{"compound": "AlN (wurtzite), Zr content 12.5% of cation sites, compensating cation vacancies 4.17% of cation sites", "system": "zero stress, one Al₄₀Zr₆N₄₈ special quasirandom structure (SQS), single-domain", "method": "DFT-PBEsol", "remark": "not checked against measurements", "piezoelectric constant e33 [C/m²]": 2.48, "piezoelectric constant e31 [C/m²]": -0.60, "piezoelectric constant e15 [C/m²]": -0.28, "effective piezoelectric stress coefficient e31,f of a clamped film [C/m²]": -1.72}
{"compound": "wz-GaN with a cation-site Y concentration of 33.3%", "system": "zero stress, one Ga₃₂Y₁₆N₄₈ special quasirandom structure (SQS), single-domain", "method": "r2SCAN+rVV10", "remark": "not checked against measurements", "piezoelectric constant e33 [C/m²]": 1.88, "piezoelectric constant e31 [C/m²]": -0.71, "piezoelectric constant e15 [C/m²]": -0.39, "effective piezoelectric stress coefficient e31,f of a clamped film [C/m²]": -1.74}